Simulation summary

At the r2SCAN level, Cu2Ti3 in I4/mmm (at 2 GPa) shows a lowest zone-center optical phonon frequency (negative if imaginary) of 154.9 1/cm.
At the r²SCAN+D3(BJ)-ATM level, SnCdCuAgSeS3 in P1 (+3% biaxial strain in the (010) plane) shows a computed energy gap of 0.20 eV.
According to r2SCAN, Lu2Ac2Te5S in Cm has a mean atomic volume of 33.0 Å^3/atom.
At the PBEsol level, CdSnSeTe in Pm (on the lattice of SnGeSeTe) shows a mean nearest-neighbour (NN) spacing of 2.860 Å and an average distance from the Cd site to its first coordination shell of 2.760 Å.
At the LDA level, Cd2Pt3 in C2/m shows a density of states N(E) averaged over approximately E_F ± 0.4 eV of 0.557 states/eV per atom.
According to PBEsol, Mo2NiSi2 in P4/mbm (remark: doubtful) has a ρ(300 K) of 88.2 μΩ·cm.
At the r2SCAN level, Ir2RhAl3 in Cmmm (-1% biaxial strain in the (001) plane) shows a lowest zone-center optical phonon frequency (negative if imaginary) of 113.2 1/cm.
According to mBJ, MgZn2S3 in P3m1 has a computed energy gap of 3.90 eV.
At the r2SCAN level, Al3GaP3Sb in Cm shows a lowest zone-center optical phonon frequency (negative if imaginary) of 67.45 1/cm.
According to LDA, SnCdK2S4 in I-4 (at 0.5 GPa) has a mean atomic volume of 25.8 Å^3/atom.
According to r²SCAN+SOC, SrBaSeSO8 in P3m1 (+0.5% biaxial strain in the (10-10) plane) has a computed energy gap of 4.93 eV.
According to LDA, TiNbAl6 in P4/mmm has a mean atomic volume of 15.3 Å^3/atom.
At the MACE-MPA-0 (machine-learned potential) level, Mg4CdO5 in I-4m2 (remark: without LO-TO splitting) shows an ω_max(Γ) of 578 1/cm.
At the r2SCAN level, Rb3KSeSO6 in P3m1 shows a heat of formation of -1.73 eV per atom.
According to HSE06, BeMgCd4Se5Te in Cm has a mass density of 5.080 g/cm³, a mean nearest-neighbour (NN) spacing of 2.511 Å, a unit cell dimension a of 15.88 Å, a b of 4.230 Å, a c-axis lattice parameter of 10.16 Å and a β angle of the conventional unit cell of 105.7 degrees.
According to PBEsol, Sn4SSe2Te in C2/m has a mean atomic volume of 26.7 Å^3/atom.